First-principles data

HSE06+SOC gives electron carriers in BaNiC2 in Amm2 a highest power factor over relaxation time (300 K) of 22 ×10¹⁰ W/(m K² s), a highest power factor over relaxation time (600 K) of 52 ×10¹⁰ W/(m K² s) and a highest power factor over relaxation time (900 K) of 83 ×10¹⁰ W/(m K² s).

r2SCAN+SOC gives electron carriers in strontium hydroxychloride in P6_3mc a highest power factor over relaxation time (300 K) of 2.7 ×10¹⁰ W/(m K² s), a highest power factor over relaxation time (600 K) of 7.2 ×10¹⁰ W/(m K² s) and a highest power factor over relaxation time (900 K) of 14 ×10¹⁰ W/(m K² s).

r2SCAN+SOC gives holes in BaAsS3 in P21/c a highest power factor over relaxation time (300 K) of 15 ×10¹⁰ W/(m K² s), a highest power factor over relaxation time (600 K) of 18 ×10¹⁰ W/(m K² s) and a highest power factor over relaxation time (900 K) of 18 ×10¹⁰ W/(m K² s).

HSE06+SOC predicts that electron carriers in Ba2MgH6 in P-3m1 has a highest power factor over relaxation time (300 K) of 21 ×10¹⁰ W/(m K² s), a highest power factor over relaxation time (600 K) of 62 ×10¹⁰ W/(m K² s) and a highest power factor over relaxation time (900 K) of 100 ×10¹⁰ W/(m K² s).

HSE06+SOC predicts that electron carriers in AgGeNbO5 in C2/c has a highest power factor over relaxation time (with a coefficient of at least 100 microvolt per K, 300 K) of 8.2 ×10¹⁰ W/(m K² s).

HSE06+SOC predicts that electrons in Mg3TeSe2 in Cc has a highest power factor over relaxation time (300 K) of 3.6 ×10¹⁰ W/(m K² s), a highest power factor over relaxation time (600 K) of 13 ×10¹⁰ W/(m K² s) and a highest power factor over relaxation time (900 K) of 26 ×10¹⁰ W/(m K² s).

r2SCAN+SOC gives electrons in ErAgS2 in I41md a highest power factor over relaxation time (300 K) of 8.4 ×10¹⁰ W/(m K² s), a highest power factor over relaxation time (600 K) of 25 ×10¹⁰ W/(m K² s) and a highest power factor over relaxation time (900 K) of 46 ×10¹⁰ W/(m K² s).

r2SCAN+SOC predicts that holes in La2ZrS5 in Pnma has a highest power factor over relaxation time (with a coefficient of at least 100 microvolt per K, 300 K) of 3.2 ×10¹⁰ W/(m K² s) and a highest power factor over relaxation time (with a coefficient of at least 100 microvolt per K, 600 K) of 12 ×10¹⁰ W/(m K² s).

r2SCAN+SOC gives holes in Ag3VO4 in C2/c (remark: The undoped crystal's own electrons and holes change the coefficient by 10 μV/K or more up to 10¹⁸ per cm³ at 900 K, and the second set's often at heavier doping and lower temperature too. Those values hang on the gap, and on giving electrons and holes the same relaxation time. r2SCAN usually makes a gap too narrow. HSE06 gives these bands a gap of 2.03 eV) a highest power factor over relaxation time (300 K) of 12 ×10¹⁰ W/(m K² s), a highest power factor over relaxation time (600 K) of 24 ×10¹⁰ W/(m K² s) and a highest power factor over relaxation time (900 K) of 29 ×10¹⁰ W/(m K² s).

r2SCAN+SOC predicts that holes in SrYCuSe2S in Cmcm has a highest power factor over relaxation time (300 K) of 7.2 ×10¹⁰ W/(m K² s), a highest power factor over relaxation time (600 K) of 22 ×10¹⁰ W/(m K² s) and a highest power factor over relaxation time (900 K) of 35 ×10¹⁰ W/(m K² s).

HSE06+SOC gives holes in Nb(S2)(P2S6) in Cmce (remark: The holes are so heavy that they may hop rather than move in bands, which the calculation assumes) a highest power factor over relaxation time (300 K) of 2.0 ×10¹⁰ W/(m K² s), a highest power factor over relaxation time (600 K) of 1.2 ×10¹⁰ W/(m K² s) and a highest power factor over relaxation time (900 K) of 0.80 ×10¹⁰ W/(m K² s).

HSE06+SOC predicts that valence-band holes in lithium indium oxide in I4_1/amd has a highest power factor over relaxation time (300 K) of 24 ×10¹⁰ W/(m K² s), a highest power factor over relaxation time (600 K) of 55 ×10¹⁰ W/(m K² s) and a highest power factor over relaxation time (900 K) of 89 ×10¹⁰ W/(m K² s).

HSE06+SOC predicts that valence-band holes in AgGaOS in P2_1/c has a highest power factor over relaxation time (300 K) of 32 ×10¹⁰ W/(m K² s), a highest power factor over relaxation time (600 K) of 52 ×10¹⁰ W/(m K² s) and a highest power factor over relaxation time (900 K) of 65 ×10¹⁰ W/(m K² s).

r2SCAN+SOC predicts that electron carriers in silver dimolybdate in P-1 has a highest power factor over relaxation time (300 K) of 9.8 ×10¹⁰ W/(m K² s), a highest power factor over relaxation time (600 K) of 18 ×10¹⁰ W/(m K² s) and a highest power factor over relaxation time (900 K) of 19 ×10¹⁰ W/(m K² s).

HSE06+SOC gives electron carriers in Cs3AuGe4 in Pmmn a highest power factor over relaxation time (300 K) of 7.3 ×10¹⁰ W/(m K² s), a highest power factor over relaxation time (600 K) of 17 ×10¹⁰ W/(m K² s) and a highest power factor over relaxation time (900 K) of 27 ×10¹⁰ W/(m K² s).

HSE06+SOC gives electron carriers in SrBiO3 in C2/c a highest power factor over relaxation time (300 K) of 5.5 ×10¹⁰ W/(m K² s), a highest power factor over relaxation time (600 K) of 17 ×10¹⁰ W/(m K² s) and a highest power factor over relaxation time (900 K) of 31 ×10¹⁰ W/(m K² s).

HSE06+SOC predicts that electrons in MgCd2O3 in P-3m1 has a highest power factor over relaxation time (300 K) of 1.9 ×10¹⁰ W/(m K² s), a highest power factor over relaxation time (600 K) of 5.4 ×10¹⁰ W/(m K² s) and a highest power factor over relaxation time (900 K) of 9.8 ×10¹⁰ W/(m K² s).

r2SCAN+SOC gives valence-band holes in orthorhombic Y2TiO5 a highest power factor over relaxation time (300 K) of 19 ×10¹⁰ W/(m K² s), a highest power factor over relaxation time (600 K) of 22 ×10¹⁰ W/(m K² s) and a highest power factor over relaxation time (900 K) of 23 ×10¹⁰ W/(m K² s).

HSE06+SOC gives valence-band holes in BaCaTaN3 in Cmcm a highest power factor over relaxation time (300 K) of 36 ×10¹⁰ W/(m K² s), a highest power factor over relaxation time (600 K) of 78 ×10¹⁰ W/(m K² s) and a highest power factor over relaxation time (900 K) of 110 ×10¹⁰ W/(m K² s).

HSE06+SOC predicts that electron carriers in La3Au3Bi4 in I-43d has a highest power factor over relaxation time (300 K) of 14 ×10¹⁰ W/(m K² s), a highest power factor over relaxation time (600 K) of 36 ×10¹⁰ W/(m K² s) and a highest power factor over relaxation time (900 K) of 50 ×10¹⁰ W/(m K² s).

HSE06+SOC predicts that holes in ZnRh2Se4 in Fd-3m has a highest power factor over relaxation time (300 K) of 16 ×10¹⁰ W/(m K² s), a highest power factor over relaxation time (600 K) of 30 ×10¹⁰ W/(m K² s) and a highest power factor over relaxation time (900 K) of 33 ×10¹⁰ W/(m K² s).

r2SCAN+SOC gives electron carriers in ErSeI in Pmmn a highest power factor over relaxation time (with a coefficient of at least 100 microvolt per K, 300 K) of 18 ×10¹⁰ W/(m K² s).

r2SCAN+SOC gives electron carriers in stannite Ag2CdGeSe4 (remark: The undoped crystal's own electrons and holes change the coefficient by 10 μV/K or more up to 10¹⁸ per cm³ at 600 K and up to 10¹⁹ at 900 K, and the second set's often at heavier doping and lower temperature too. Those values hang on the gap, and on giving electrons and holes the same relaxation time. r2SCAN usually makes a gap too narrow. HSE06 gives these bands a gap of 0.81 eV) a highest power factor over relaxation time (300 K) of 0.92 ×10¹⁰ W/(m K² s), a highest power factor over relaxation time (600 K) of 2.6 ×10¹⁰ W/(m K² s) and a highest power factor over relaxation time (900 K) of 6.2 ×10¹⁰ W/(m K² s).

HSE06+SOC gives electron carriers in CdZnSe2 in P-4m2 a highest power factor over relaxation time (300 K) of 1.4 ×10¹⁰ W/(m K² s), a highest power factor over relaxation time (600 K) of 3.9 ×10¹⁰ W/(m K² s) and a highest power factor over relaxation time (900 K) of 6.9 ×10¹⁰ W/(m K² s).

HSE06+SOC gives electrons in BaTe2O6 in Cmcm a highest power factor over relaxation time (300 K) of 4.9 ×10¹⁰ W/(m K² s), a highest power factor over relaxation time (600 K) of 14 ×10¹⁰ W/(m K² s) and a highest power factor over relaxation time (900 K) of 23 ×10¹⁰ W/(m K² s).

HSE06+SOC gives electron carriers in Ba2InGaS5 in Cmc2_1 a highest power factor over relaxation time (300 K) of 8.8 ×10¹⁰ W/(m K² s), a highest power factor over relaxation time (600 K) of 18 ×10¹⁰ W/(m K² s) and a highest power factor over relaxation time (900 K) of 28 ×10¹⁰ W/(m K² s).

HSE06+SOC gives holes in SrCa5S6 in C2/m a highest power factor over relaxation time (300 K) of 8.8 ×10¹⁰ W/(m K² s), a highest power factor over relaxation time (600 K) of 29 ×10¹⁰ W/(m K² s) and a highest power factor over relaxation time (900 K) of 52 ×10¹⁰ W/(m K² s).

r2SCAN+SOC gives electron carriers in Ba3Sr3Sb2N2 in P6_3/mmc (remark: The undoped crystal's own electrons and holes change the coefficient by 10 μV/K or more up to 10¹⁸ per cm³ at 900 K, and the second set's often at heavier doping and lower temperature too. Those values hang on the gap, and on giving electrons and holes the same relaxation time. r2SCAN usually makes a gap too narrow. HSE06 gives these bands a gap of 1.25 eV) a highest power factor over relaxation time (300 K) of 8.4 ×10¹⁰ W/(m K² s), a highest power factor over relaxation time (600 K) of 24 ×10¹⁰ W/(m K² s) and a highest power factor over relaxation time (900 K) of 39 ×10¹⁰ W/(m K² s).

r2SCAN+SOC gives electron carriers in AgAsO3 in C2/m (remark: The undoped crystal's own electrons and holes change the coefficient by 10 μV/K or more up to 10¹⁸ per cm³ at 900 K, and the second set's often at heavier doping and lower temperature too. Those values hang on the gap, and on giving electrons and holes the same relaxation time. r2SCAN usually makes a gap too narrow. HSE06 gives these bands a gap of 1.97 eV) a highest power factor over relaxation time (300 K) of 2.2 ×10¹⁰ W/(m K² s), a highest power factor over relaxation time (600 K) of 6.1 ×10¹⁰ W/(m K² s) and a highest power factor over relaxation time (900 K) of 11 ×10¹⁰ W/(m K² s).

r2SCAN+SOC predicts that electron carriers in molybdenum sulfide selenide in P-3m1 (remark: The undoped crystal's own electrons and holes change the coefficient by 10 μV/K or more up to 10¹⁹ per cm³ at 900 K, and the second set's often at heavier doping and lower temperature too. Those values hang on the gap, and on giving electrons and holes the same relaxation time. r2SCAN usually makes a gap too narrow. HSE06 gives these bands a gap of 1.29 eV) has a highest power factor over relaxation time (300 K) of 35 ×10¹⁰ W/(m K² s), a highest power factor over relaxation time (600 K) of 71 ×10¹⁰ W/(m K² s) and a highest power factor over relaxation time (900 K) of 89 ×10¹⁰ W/(m K² s).

HSE06+SOC predicts that holes in Rb3ScCl6 in Fm-3m has a highest power factor over relaxation time (300 K) of 19 ×10¹⁰ W/(m K² s), a highest power factor over relaxation time (600 K) of 23 ×10¹⁰ W/(m K² s) and a highest power factor over relaxation time (900 K) of 24 ×10¹⁰ W/(m K² s).

HSE06+SOC predicts that electron carriers in indium monofluoride in P4/nmm has a highest power factor over relaxation time (300 K) of 1.2 ×10¹⁰ W/(m K² s), a highest power factor over relaxation time (600 K) of 4.6 ×10¹⁰ W/(m K² s) and a highest power factor over relaxation time (900 K) of 11 ×10¹⁰ W/(m K² s).